| formula | space group | case | functional | remark | Eem^vert (e⁻ capture, initial q = +1) [eV] | vertical absorption energy for exciting an electron from the defect at charge 0 to the conduction band [eV] |
|---|---|---|---|---|---|---|
| monoclinic HfO2 | P21/c | C on O's site next to La on Hf's site, on the O site with 3 Hf neighbours at a mean 2.08 Å, net spin 2 μB at charge +1 and 1 μB at charge 0, in a metastable form at charge 0 | DD-r2SCAN | it has rearranged away from the named sites; one charge is never the lowest (negative U); such values missed their lab check | 1.90 | 4.30 |